{"compound": "ZrSeTe", "space_group": "P3m1", "system": "2D sheet, 3L", "method": "DFT (r2SCAN)", "remark": "doubtful", "electron work function [eV]": 4.97}
{"compound": "YB₂C₂", "space_group": "P4/mbm", "system": "(101)-oriented surface, 10.2 Å thin film", "method": "DFT (PBE)", "density of states within about 0.2 eV of the Fermi energy [states/eV per atom]": 0.208}
{"compound": "WZr2MoSe8", "space_group": "Pmm2", "method": "PET-OMAD-S (machine-learned potential)", "remark": "doubtful: it includes the strain energy of another functional's geometry", "enthalpy of mixing ΔH_mix from the Pmm2 end members WMo₃Se₈ and WZr₃Se₈ [meV per atom]": 44.49}
{"compound": "ordered Mg₀.₅Cd₀.₅Te", "space_group": "R3m", "system": "vanadium-for-Cd substitution, 14.3% vanadium-substituted, +0.75% equibiaxial strain in (0001) ∥ cubic {111}", "method": "WC", "total magnetic moment per cell [μ_B]": 3, "largest atomic spin magnetic moment [μ_B]": 2.401}